Simulation summary

polar orthorhombic (Pca21) HfO2 with Ba on 6.25% of the cation sites and compensating vacancies on 3.12% of the O sites ((111) film at 0% biaxial strain, one quasi-random Hf30Ba2O62 cell) was studied in r2SCAN meta-GGA (remark: not checked against measurements), where its εr^S (static, mean) equals 22.5, its film k value (static, out-of-plane, fixed strain) equals 23.3, its mean electronic dielectric constant equals 4.65, its κ along the long axis a (static, fixed strain) equals 20.8, its clamped static relative permittivity along b equals 22.6 and its εcc(0) at fixed strain, c being the polar axis equals 24.0.